Computed values

Crystal, Method, Remark, Result
(22-45) twin boundary in TaN of WC structure type, r2SCAN meta-GGA, a lower structure may exist, shortest N-N distance 2.65 Å; shortest N-Ta distance 2.01 Å; shortest Ta-Ta distance 2.71 Å
Σ15 (5-12)[11-2] symmetric tilt grain boundary in rock-salt TiN, r2SCAN meta-GGA, -, shortest N-N distance 2.81 Å; shortest N-Ti distance 1.85 Å; shortest Ti-Ti distance 2.77 Å
Σ51 (117)[1-10] symmetric tilt grain boundary in rock-salt ZrN, r2SCAN meta-GGA, -, shortest N-N distance 3.04 Å; shortest N-Zr distance 2.01 Å; shortest Zr-Zr distance 3.06 Å